First-principles data

compound	symmetry	functional	result
NaBeZnAs2	C2/m	r2SCAN shifted to the HSE06 gap	index of refraction along b at a wavelength of 589 nm 3.24; principal refractive index at 589 nm (57° from a) 3.86; n(589 nm) at 32° from c 4.40
Rb₂Al₂O(PO₄)₂	P1̄, #2	r2SCAN shifted to the HSE06 gap	principal refractive index at 589 nm (13° from a) 1.53; principal refractive index at 589 nm (25° from b) 1.53; n(589 nm) at 44° from c 1.54
SrFeSbO₅	C2/c, #15	r2SCAN+U shifted to the HSE06 gap	n(589 nm) at 28° from c 1.90; principal refractive index at 589 nm (51° from a) 1.94; index of refraction along b at a wavelength of 589 nm 1.98
RbNTeO₃F₄	P1̄, #2	r2SCAN shifted to the HSE06 gap	principal refractive index at 589 nm (43° from b) 1.58; n(589 nm) at 10° from c 1.60; principal refractive index at 589 nm (11° from a) 1.70